Simulation summary

crystal & space group & system & theory & remark & core-level O 1s binding-energy shift (relative to the same site in the perfect crystal) [eV] & core-level O 1s binding-energy shift (relative to the mean over O's sites in the perfect crystal) [eV] & initial-state part of the O 1s shift (relative to the same site in the perfect crystal) [eV] & final-state (screening) part of the O 1s shift (relative to the same site in the perfect crystal) [eV] \\
\hline
beta-Ga2O3 & C2/m & Ge on Ga's site next to Zn on Ga's site, charge 0, on the Ga site with 4 O at 1.84 to 1.87 Å, atom: O with 1 Ge at 1.74 Å, 1 Ga at 1.94 Å and 1 Zn at 1.97 Å, 1.7 Å from the defect & r2SCAN ΔSCF & such values missed their lab check & 0.17 & 0.29 & 0.17 & 0.00 \\